{"compound": "4H-SiC", "system": "defect pair of a germanium-for-silicon substitution and a magnesium-for-silicon substitution, hk configuration on Si sites, total magnetic moment 1 μ_B for q = -1 and 0 μ_B for q = -2", "method": "DFT-HSE06", "remark": "the pair isn't bound at some charges; such energies were too low in their lab check", "vertical optical emission energy, conduction band to defect, charge -1 before capture [eV]": 1.54, "E_abs for electron photoemission to the conduction band from q = -2 (vertical) [eV]": 2.27, "vertical transition energy for radiative hole capture, initial charge state -2 [eV]": 0.87, "E_abs for hole photoemission to the valence band from q = -1 (vertical) [eV]": 1.60}
{"compound": "monoclinic HfO2", "space_group": "P21/c", "system": "Ca on Hf's site next to interstitial F, net spin 1 μB at charge -2 and 0 μB at charge -3, in a metastable form at charge -3", "method": "DFT-HSE06", "remark": "one charge is never the lowest (negative U); the host also self-traps holes; such energies were too low in their lab check", "vertical transition energy for radiative hole capture, initial charge state -3 [eV]": 0.81, "E_abs for hole photoemission to the valence band from q = -2 (vertical) [eV]": 4.17}